monoclinic La₂FeCrO₆ (P2₁/c) was studied in r2SCAN+U, by a search for non-collinear orders, where its net moment with spins free to turn equals 2.00 μB per formula unit. monoclinic FeNbO₄ (C2/m) was studied in r²SCAN, where its energy of formation equals -2.39 eV/atom. tetragonal Co₂Pt₃ (I4/mmm) was studied in r²SCAN, where its net moment equals 1.06 μB/atom. Within r2SCAN+rVV10, orthorhombic Sr₃Ga₃Al (Imm2) is found to have a net moment of 0.00 μB/atom. Within r2SCAN+rVV10, YInTe3 (Ama2) is found to have an energy of formation of -1.01 eV/atom. Within r2SCAN, for the best-conducting or the mean polarisation, orthorhombic La₃RhSn (Pnma) (wavelength: 633, thickness: 10) (remark: above a zero of ε1 at 0.88 eV that is too damped to count) is found to have an energy of the lowest plasmon for the best-conducting or the mean polarisation of 11.30 eV. monoclinic YSb₃S₆ (P2₁/m) was studied in r2SCAN+rVV10, where its shear modulus equals 20 GPa and its Young's modulus equals 51 GPa. Within r2SCAN+U, triclinic K₂Cu₃Ge₅O₁₄ (P1̄) is found to have a free path beyond which half of the heat is carried at 300 K by the Boltzmann equation in r2SCAN+U of 19.2 nm and a share of the heat-carrying phonons' scattering that is by four-phonon collisions at 300 K by the Boltzmann equation in r2SCAN+U of 17.0 %. Within r²SCAN, Ba3ZnAl4 (Pmmn) is found to have a volume of 31.5 Å³/atom. tetragonal Ag₂MgGeTe₄ (I4̄) (temperature: 300) was studied in HSE06, where its lattice thermal conductivity along c at 300 K by the Boltzmann equation in HSE06 equals 1.20 W/(m K) and its rise in the lattice thermal conductivity in HSE06 at 300 K with one isotope of each element equals 0.64 %. La2IrCu (P21/m) was studied in r²SCAN, where its net moment equals 0.00 μB/atom. Within r²SCAN, TbPdCu4 (P-6m2) is found to have a volume of 15.2 Å³/atom.